With PBEsol ΔSCF on r²SCAN+rVV10 geometries, we obtain for an S atom (in a molecule with no bond to the surface; bonded to H and C; accepting 2 H bonds from O) of intact adsorbed BuSH on amorphous SiO2 with 4.1 OH per nm² (coverage 0.69 per nm²) (remark: its lab check passed, but had no case like this; one small patch, and a learned potential made the glass; the surface is metastable, as it has a lower form) a S 2p3/2 core-level binding energy (CLBE, from the surface's pre-adsorption vacuum level, aligned to one measured peak) of 169.58 eV.
Calculations on an N atom (in C3H8N; bonded to 2 C, and to Ti of the surface) of the adsorbed product of the step Hf(NEtMe)4 → Hf(NEtMe)3* + NEtMe* on bare TiN(100) (coverage 0.86 per nm²) with RPBE ΔSCF on r²SCAN+rVV10 geometries (remark: not checked against measurements; the product may have lower forms; the hole is probably overscreened in this small cell) yield a core-level N 1s binding-energy shift (relative to N bonded to 2 C and Hf in gaseous Hf(NEtMe)4, after adding the adsorbate-free surface's work function) of -2.15 eV.
Calculations on the gas-phase dissociative ionization e⁻ + GaCl3(NHMe2) → GaCl2(NHMe2) + Cl⁺ + 2 e⁻ with PBE0-D3(BJ)//ωB97X-D3(BJ) (remark: not checked against measurements) yield a 0 K thermochemical threshold energy of 17.44 eV.
With HSE06 on r²SCAN geometries, we obtain for an O vacancy (charge +1; the missing O was bonded to 2 Ga and 1 Zn; nearest metals Ga at 1.8 Å, Ga at 1.8 Å, Zn at 2.1 Å, Zn at 2.9 Å and Zn at 3.6 Å) in amorphous InGaZnO4 of low density (5.24 g/cm³) (remark: not checked against measurements; a learned potential made the glass; the structure isn't a minimum in HSE06; this form is never the stable one in HSE06) a standard deviation σ of the entire In, Ga and H hyperfine pattern in ESR of 104.3 mT, a square root of the second central moment of the full EPR spectrum due to In, Ga and H hyperfine interactions without the nucleus contributing most of 9.5 mT and an effective fraction of the ~170-atom cell over which the spin is delocalised (participation ratio) of 0.029.